First-principles data

Co2NiRh5 (space group I4/mmm) was studied in r2SCAN, where its unscreened Drude ħω_p equals 6.39 eV, its lowest of the three principal unscreened plasma energies equals 6.31 eV, its ħω of the lowest plasmon equals 8.60 eV, its LSPR quality factor −ε′/ε″ (λ = 633 nm) equals 0.67, its absorptance averaged over the solar spectrum in the opaque limit equals 23 % and its daylight transmittance of a 10 nm film equals 13 %. Within r2SCAN+rVV10, Mn2S6V (space group C2/m) is found to have an absolute value of eQV_zz/h at the vanadium nucleus of 3.77 MHz and a highest ν_NQR(V) of 0.751 MHz. Within r2SCAN+U, Be2FeO10Si2Y2 (space group P2_1/c) is found to have a stiffness coefficient c46 of 6.6 GPa. Ag2Cu3In8 (space group Cmmm) was studied in r2SCAN, where its interband part of Im ε(ω) at a photon energy of 3 eV equals 6.1 and its interband part of Im ε(ω) at a photon energy of 5 eV equals 3.2. BaCrF5 (space group P2_12_12_1) was studied in r2SCAN+U, where its Bader volume averaged over Ba sites equals 23.1 Å^3, its Bader volume averaged over Cr sites equals 7.4 Å^3 and its Bader volume averaged over F sites equals 13.4 Å^3. Within r2SCAN, GeSc2Sn (space group P2_1/m) is found to have a number of 3d electrons per scandium atom in filled states of 1.9, a DOS-weighted average of E − E_F over occupied Sc 3d states of -1.71 eV, a number of 5s electrons per tin atom in filled states of 1.4, a DOS-weighted average of E − E_F over occupied Sn 5s states of -7.81 eV, a number of 5p electrons per tin atom in filled states of 3.0 and a DOS-weighted average of E − E_F over occupied Sn 5p states of -2.81 eV. Within r2SCAN, AuRa4 (space group Pm-3m) is found to have a number of 5d electrons per gold atom in filled states of 9.8 and a DOS-weighted average of E − E_F over occupied Au 5d states of -4.78 eV. KNa11 (space group P6/mmm) was studied in r2SCAN, where its reflectance at 450 nm equals 94 %, its reflectance at 550 nm equals 96 %, its reflectance at 633 nm equals 96 % and its reflectance at 650 nm equals 96 %. Cu2LiSe4V (space group P-42m) was studied in r2SCAN, where its enthalpy of formation equals -0.76 eV per atom. Within r2SCAN, the 119Sn Mössbauer spectrum of NiPt2Sn8 (space group P-1) is found to have a mean isomer shift δ with respect to CaSnO3 or SnO2 of 2.34 mm/s. Within r2SCAN+U, CFeLi2NaO7P (space group P2_1) is found to have a V/N of 10.7 Å^3/atom. Within r2SCAN, Al3YZr5 (space group P6_3/mcm) is found to have a perceptual lightness L* of 77, a CIELAB red-green coordinate a* of 0.00, a colour coordinate b* of -1 and a C* value in CIELAB color space of 1. Within r2SCAN, Au7MnPd4 (space group P-1) is found to have a stiffness coefficient c24 of 0.2 GPa, a stiffness coefficient c25 of -14.0 GPa, a stiffness coefficient c26 of 0.7 GPa, a stiffness coefficient c34 of 0.9 GPa, a stiffness coefficient c35 of -3.2 GPa and a stiffness coefficient c36 of -1.2 GPa. Within r2SCAN+U+rVV10 shifted to the HSE06 gap, CaCl6PbV (space group P-31c) is found to have an E_onset (direct absorption, α = 1/μm) of 3.68 eV, a theoretical offset of the absorption onset above the band gap of 0.07 eV, an E_onset (direct absorption, α = 10/μm) of 4.05 eV, a direct absorption coefficient at 589 nm of 0.00 per μm and a maximum theoretical PV efficiency for a 0.5-micrometer-thick absorber (direct absorption only) of 0.6 %. Within r2SCAN, TiNb5 (space group Cmmm) is found to have an absorption cross section per unit volume of a small sphere in water from 400 to 700 nm of 14 μm²/μm³ and an absorption cross section per unit volume of a small sphere in water from 700 to 1350 nm of 3.8 μm²/μm³. kappa-phase Hf9SV4 was studied in r2SCAN, where its theoretical band gap E_g equals 0.00 eV.